## barium platinum oxide (Ba$_3$PtO) [Cmcm], (011)-oriented surface
r2SCAN+rVV10 results
γ$_{surf}$: 0.45 J/m²

## Si: silicon with 1 O and 2 H added, and 1 Si removed, structure 70c3cf
r2SCAN results
total energy change from the initial state: -1.12 eV